DFT results

formula, system, functional, remark, result
adsorbate-free Mo (110) facet, "surface Mo atom (bonded to 10 Mo, and to 2 C and O of the adsorbate; 0.2 Å above the adsorbate-free surface's top heavy atom) beside the adsorbed product of the step CCTBA → CO* + C11H10Co2O5* (CCTBA dissociates at its Co-C bond), coverage 0.89 × 10¹⁴ cm⁻²", RPBE ΔSCF on r²SCAN+rVV10 geometries, "its lab check passed, but had no case like this; the product may have lower forms", "E_B(Mo 3d5/2) (E_F = 0, calibrated to one experimental line) 227.90 eV; Mo 3d5/2 binding energy shift relative to the substrate peak 0.00 eV"
amorphous InGaZnO4 surface at a coverage of 6.9 OH per nm², "Mo atom (in F4HMoO; bonded to 4 F and O, and to 2 O of the surface) of the adsorbed product of the step O-MoF5* + H2O → O-MoF4(OH)* + HF (earlier: MoF6 binds at O-H and loses F as HF), coverage 0.86 × 10¹⁴ cm⁻²", PBEsol ΔSCF on r²SCAN+rVV10 geometries, "its lab check passed, but had no case like this; one small patch, and a learned potential made the glass; the surface is metastable, as it has a lower form; its calibration, in a metal, may not carry over; the product may have lower forms; less sure, as electrons probably drifted into a level that the hole pulls down; functionals disagree widely; less sure for a transition metal in a compound", "Mo 3d5/2 BE (vs. E_vac of the adsorbate-free surface, one-point calibration to experiment) 238.20 eV"